First-principles data

PBE0-D3(BJ)/SMD//B3LYP-D4 gives the aqueous cleavage of the Ga-N bond of Ga(OH)2(H2O)-NHGa(OH)2(H2O) (a cluster model of GaN) by oxalic acid (extra explicit waters: 3, etchant: 1 M, path: new group binds to the metal first) (remark: this method missed its lab check; the change with temperature is unreliable; rough, as its top isn't a saddle; the metal has fewer neighbors than in many solids, so may react far more easily than its film; the metal may hold too few waters; ωB97M-V's barriers on metals are below measured ones; forms with a further bridge, which can be much lower, were left out) a log10(k_Eyring/s⁻¹) per bond at 80 °C with 1 mol/L etchant of 2.7.

r²SCAN-D4/SMD//B3LYP-D4 predicts that Si-H scission by HF₂⁻ (aq., Si(GeH₃)(OH)₂-H cluster for SiGe) (3 additional explicit water molecules, 1 M etchant, associative mechanism) (remark: this method missed its lab check; the change with temperature is unreliable) has a log10(k_Eyring/s⁻¹) per bond at 80 °C with 1 mol/L etchant of 4.8.